Calculated properties

formula & space group & method & mean net atomic charge of Mn from Bader analysis [e] & mean net atomic charge of Co from Bader analysis [e] \\
\hline
Mn5Co intermetallic & C2/m & r²SCAN & 0.12 & -0.60 \\